{"compound": "(110)-oriented Sc5Pd4Al surface", "space_group": "P4/mmm, tetragonal", "system": "7.0 Å film", "method": "DFT (r2SCAN)", "mean NN distance [Å]": 2.757, "height difference between the highest and lowest nuclei in the film [Å]": 4.819, "min. internuclear distance [Å]": 2.645}
{"compound": "Sc3Ru2NiSn3", "system": "slab model of the (10-10) surface, about 13 Å thick (on the ordered crystal's own axes)", "method": "hybrid DFT (HSE06)", "N(E) within ~0.2 eV of EF [states/eV per atom]": 0.630}
{"compound": "Pb4SnSe2Te3", "space_group": "Imm2, orthorhombic", "method": "MACE-MPA-0 (machine-learned potential)", "atomic volume [Å^3/atom]": 32.9}
{"compound": "Sc3PdAg2", "space_group": "P4/mmm", "system": "neutral Pd-on-Sc antisite (14-fold site), 24-atom cell, from the pure elements", "method": "BEEF-vdW", "remark": "doubtful: it includes the strain energy of another functional's geometry", "formation energy [eV]": -0.10}
{"compound": "SnInSbTe4", "space_group": "R3m, rhombohedral", "system": "nanosheet, 1 layer", "method": "DFT (LDA)", "remark": "doubtful", "VBM depth below vacuum [eV]": 5.35}
{"compound": "(110)-oriented Al2CS surface", "space_group": "I-42d, tetragonal", "system": "8.9 Å film", "method": "rMS-RPBEl", "conduction band minimum below the vacuum level [eV]": 3.72}
{"compound": "BeGePAs", "space_group": "Cc, monoclinic", "system": "Ge_As^0 defect, 40-atom cell, from the pure elements", "method": "hybrid DFT (HSE06)", "remark": "doubtful: it includes the strain energy of another functional's geometry", "formation energy [eV]": 1.74}
{"compound": "RbKPb2As2", "space_group": "P3m1, trigonal", "system": "Li_i^0 defect, 24-atom cell, from the pure elements", "method": "r2SCAN+rVV10", "remark": "doubtful", "formation energy [eV]": 0.24}
{"compound": "TiGeTe4", "space_group": "Cmc2_1, orthorhombic", "system": "nanosheet, 1 layer", "method": "HSE06+D3(BJ)", "conduction band minimum below the vacuum level [eV]": 3.89}
{"compound": "Ca2Cu2AsSb", "space_group": "P-6m2", "system": "(11-20) surface, 8.6 Å film", "method": "DFT (r2SCAN)", "conduction band minimum below the vacuum level [eV]": 3.17}
{"compound": "(110)-oriented Sc5ZrIn4 surface", "space_group": "P4/mmm, tetragonal", "system": "4.6 Å film", "method": "DFT (r2SCAN)", "surface energy per unit area [J/m²]": 1.12}
{"compound": "HgAsP", "space_group": "R3m", "system": "(11-20) surface, 3.5 Å film", "method": "MACE-MPA-0 (machine-learned potential)", "surface energy per unit area [J/m²]": 0.31}
{"compound": "Sr2Au4CuSi3", "space_group": "P-4m2, tetragonal", "method": "OFR2", "N(E) within ~0.4 eV of EF [states/eV per atom]": 0.352}
{"compound": "TiRuFeGe", "space_group": "F-43m, cubic", "method": "DFT (r2SCAN)", "lattice constant a [Å]": 5.907, "crystallographic density Dx [g/cm3]": 8.940, "mean NN distance [Å]": 2.558, "min. internuclear distance [Å]": 2.558}
{"compound": "(11-20)-oriented CaYCu2Ge2 surface", "space_group": "P-3m1, trigonal", "system": "4.2 Å film", "method": "DFT (r2SCAN)", "surface energy per unit area [J/m²]": 1.30}
{"compound": "(100)-oriented LaRuPdSi2 surface", "space_group": "I-4m2, tetragonal", "system": "6.2 Å film", "method": "DFT (r2SCAN)", "mean NN distance [Å]": 2.520, "height difference between the highest and lowest nuclei in the film [Å]": 4.492, "min. internuclear distance [Å]": 2.335}
{"compound": "AgSb2F12", "space_group": "P-1, triclinic", "system": "nanosheet, 2 layers", "method": "rVV10", "cleavage energy Ecl [J/m²]": 0.26}
{"compound": "In8Al2AsPSb8", "space_group": "C222", "method": "DFT (r2SCAN)", "harmonic mean of the directional hole effective masses [mₑ]": 0.064, "E_mix (ref. In4AlPSb4 and In4AlAsSb4, both I-4m2) [meV per atom]": -0.389}
{"compound": "PdRuF6", "space_group": "R-3, rhombohedral", "method": "DFT (r2SCAN)", "remark": "without LO-TO splitting", "top zone-centre optical mode [cm^-1]": 579}
{"compound": "B2 VRu", "space_group": "Pm-3m, cubic", "system": "Ti_V defect, 1 in 16", "method": "HSEsol", "N(E) within ~0.4 eV of EF [states/eV per atom]": 1.017}
{"compound": "Ta6W5Mo", "space_group": "Immm", "system": "(010) surface, 20.4 Å film", "method": "PET-OMAD-S (machine-learned potential)", "surface energy per unit area [J/m²]": 3.08}
{"compound": "Mg4Hf4Cu3AgZn4", "space_group": "P-43m, cubic", "method": "DFT-PBEsol", "remark": "doubtful", "N(E) within ~0.4 eV of EF [states/eV per atom]": 0.371}
{"compound": "Pt5TlP", "space_group": "P4/mmm, tetragonal", "system": "Tl_Pt^0 defect (11-fold site), 28-atom cell, from the pure elements", "method": "DFT (r2SCAN)", "formation energy [eV]": 2.50}
{"compound": "(110)-oriented SrCaSn surface", "space_group": "F-43m, cubic", "system": "16.3 Å film", "method": "SCAN", "remark": "doubtful: it includes the strain energy of another functional's geometry", "surface energy per unit area [J/m²]": 0.62}